Simulation summary

Task: estimate the PBE result for the (110) surface plane of CsCl-type YCu (14.8 Å film).
Answer: density of states N(E) averaged over approximately E$_F$ ± 0.2 eV 0.764 states/eV per atom

Task: estimate the PBE+D3(BJ) result for a sheet of CuSnO$_2$ (space group P4mm, no. 99) (3 layers) (remark: doubtful).
Answer: density of states N(E) averaged over approximately E$_F$ ± 0.2 eV 0.362 states/eV per atom

Task: estimate the PET-OMat-S (machine-learned potential) result for the (11$\bar{2}$0) surface plane of RuPdSi$_4$ (space group R$\bar{3}$m, no. 166) (4.0 Å film).
Answer: surface energy σ 1.1 J m-2

Q: What does revPBE give for the (110) surface plane of TaTiC$_2$ (space group P4/mmm, no. 123) (8.8 Å film) (remark: doubtful: it includes the strain energy of another functional's geometry)?
A: The surface energy σ is 1.4 J m-2.

Task: estimate the r2SCAN result for the (001) surface plane of pyrite-type platinum diantimonide (6.5 Å film) (remark: doubtful: it includes the strain energy of another functional's geometry).
Answer: surface energy σ 0.8 J m-2

Task: estimate the r2SCAN result for NiPdPt4Ge3 (space group Pm) (remark: doubtful: it includes the strain energy of another functional's geometry).
Answer: heat of formation -0.4 eV per atom

Q: What does LDA+U give for Cu substituting for Hf (site 1 of 2) in Hf3ZrO8 (space group I-42m) (1 in 6)?
A: The net μ$_{spin}$ per cell is 1 μ_B and the highest spin magnetic moment among all atomic sites is 0.352 μ_B.

Q: What does SCAN give for a sheet of titanium(III) chloride?
A: The theoretical widest band gap in the vicinity of the Fermi level is 2.530 eV and the theoretical energy separation between the highest filled and lowest empty states is 0.685 eV.